GGA-PBEsol predicts that the neutral V_Ti defect in HfTiAl4 [No. 216] (48-atom simulation cell) has a density of states within about 0.4 eV of the Fermi level of 0.429 states/eV per atom.
HSE06 hybrid DFT gives a (100) slab of Au2PdSn [No. 119] (4.1 Å slab) (remark: doubtful: it includes the strain energy of another functional's geometry) a surface energy of 0.89 J/m².
r2SCAN meta-GGA gives HfZrAsP [No. 164] a density of states within about 0.4 eV of the Fermi level of 0.266 states/eV per atom.
rVV10 gives HfZrTiS6 [Cm] (remark: doubtful) a mean electron mass of 0.78 electron masses.
HSE12s predicts that a (001)-oriented slab of Fe2Pd6Ag (thickness: approx. 8 Å, indexing: ordered cell, substitution: Ni for outermost Fe) has a density of states within about 0.2 eV of the Fermi level of 0.317 states/eV per atom, a spin polarisation near the Fermi level of -23.13 % and a largest spin moment on one atom of 1.751 μB.
rev-vdW-DF2 predicts that MnNiSe2S2 [No. 8] has a volume of 17.5 Å³ per atom.
HSE06 hybrid DFT predicts that the P_Mg defect in CaTi2O4-type MgAl2O4 (1 out of 10) has a lattice constant a of 2.778 Å, a lattice constant b of 9.190 Å, a lattice constant c of 9.452 Å, a mean distance from the doped site to its 6 nearest neighbours of 2.283 Å and a change in volume per atom of 1.562 %.
r2SCAN+SOC predicts that C substituting for N (next to 1 Hf, 4 Nb and 1 Ti) in HfTi2NbN4 [P4mm] (1 in 16) has a density of states within about 0.4 eV of the Fermi level of 0.398 states/eV per atom.
HSE12 gives the (11-20) surface of RbCaCO3F [P-6m2] (5.1 Å film) an ionization potential of 6.97 eV.
r2SCAN meta-GGA predicts that Ag substituting for Zn (site 4 of 5) in 15R-ZnS [R3m] (1 in 15) has a substitution energy of 2.63 eV.
HISS gives a (010) slab of SrTeO4 [No. 13] (6.0 Å slab) an electron affinity of 2.44 eV.
rev-vdW-DF2 predicts that a (100) slab of Li2TlAsS4 [No. 121] (13.2 Å slab) has a calculated smallest direct gap of 1.554 eV.
rev-vdW-DF2 predicts that a (001)-oriented slab of Ba4InO (thickness: approx. 9 Å, indexing: ordered cell, substitution: Sr for outermost Ba) has a work function of 2.20 eV.
r2SCAN+SOC predicts that the neutral Vac_V defect (site 3 of 5) in V12Al3Ge [No. 47] (32-atom simulation cell) has a density of states within about 0.4 eV of the Fermi level of 1.232 states/eV per atom.
r2SCAN meta-GGA predicts that a (11-20) slab of CaNbO3 [No. 161] (5.6 Å slab) has a density of states within about 0.2 eV of the Fermi level of 0.556 states/eV per atom.
rVV10 gives the neutral He_i defect in Ta3CrSe8 [No. 187] (36-atom simulation cell) (remark: not the ground state) a largest shift of a host atom of 0.182 Å.
SCAN+rVV10 gives Y substituting for Mo (12-fold site) in Mo3B2 [P4/mbm] (8.33% Y) a density of states within about 0.4 eV of the Fermi level of 0.488 states/eV per atom.
PBEsol+DMFT predicts that a neutral Mg vacancy (site 1 of 2) in Mg5CuNi2O8 [P4/mmm] (32-atom cell) has a largest lasting moment of a d shell in the paramagnet of 1.861 μB and a largest instantaneous moment of a d shell of 1.895 μB.
r2SCAN meta-GGA predicts that Co6Ga4Sn3Ge [C2] has a density of states within about 0.4 eV of the Fermi level of 0.434 states/eV per atom, a spin polarisation near the Fermi level of -9.97 %, a largest spin moment on one atom of 0.908 μB and an energy of mixing from Co3Ga2Ge2 and Co3Ga2Sn2 in the Immm structure of 3.911 meV/atom.
optB88-vdW gives the neutral V_Hf defect in HfOsAs [No. 157] (relative to the pure elements, supercell of 27 atoms) (remark: doubtful: it includes the strain energy of another functional's geometry) a defect formation energy of 0.52 eV.
GGA-PBEsol predicts that the Ag_Pd defect in BaPdRhGe2 [No. 119] (1 out of 5) has a substitution energy of 1.37 eV.
r2SCAN+rVV10 gives the (101) surface of Cr2CoB2 [P4/mbm] (5.2 Å film) a density of states within about 0.2 eV of the Fermi level of 0.555 states/eV per atom, a spin polarisation near the Fermi level of 47.17 % and a largest spin moment on one atom of 3.120 μB.
rev-vdW-DF2 predicts that InSb3Te6 [Pm] has a volume of 32.3 Å³ per atom.
Stillinger-Weber (force field) predicts that Cd2Zn3SeSTe3 [No. 8] has a transverse speed of sound in a polycrystal of 2.146 km/s and an elastic Debye temperature of 237.1 K.
DFT-LDA gives ZnCd4S5 [No. 82] a hole mass (harmonic mean over directions) of 0.276 m_e.
r2SCAN meta-GGA gives the neutral V_P defect in BiP [No. 10] (32-atom simulation cell) (remark: doubtful: the result may have an error that comes from the set-up or the analysis) a mean outward shift of the defect site's first shell of neighbours of -0.626 Å.
r2SCAN meta-GGA predicts that the neutral V_O defect (site 1 of 3) in La6CO5 [No. 12] (36-atom simulation cell) has a mean outward shift of the defect site's first shell of neighbours of 0.070 Å and a largest shift of a host atom of 0.075 Å.
r2SCAN meta-GGA gives a (110) slab of Ti2MoCu [No. 123] (8.9 Å slab) a mean distance to the nearest neighbour of 2.593 Å, a distance between the film's outermost nuclei of 6.602 Å and a shortest distance between two atoms of 2.578 Å.
r2SCAN+SOC predicts that a (11-20) slab of Ta4ZnGaC2 [No. 187] (7.7 Å slab) has a calculated band gap of 0.00 eV.
r2SCAN meta-GGA gives Pd substituting for Ta (site 1 of 2) in BiTaO4 [P-1] (1 in 4) a net spin moment of the cell of 1 μB and a largest spin moment on one atom of 0.250 μB.
r2SCAN+D3(BJ) predicts that the neutral Ag_Cu defect (next to 6 Ag and 6 Cu) in Ag2Cu3 [No. 84] (supercell size: 30 atoms, chemical potential limit: Ag-rich) has a defect formation energy of 0.29 eV.
HSE06 hybrid DFT gives the Se_O defect (site 4 of 4) in MgTi2O4 [No. 160] (1 out of 16) (remark: doubtful: the cells may differ in a second way, such as a distortion that only some of them made, so their differences needn't come from the stated change) a density of states within about 0.4 eV of the Fermi level of 0.138 states/eV per atom.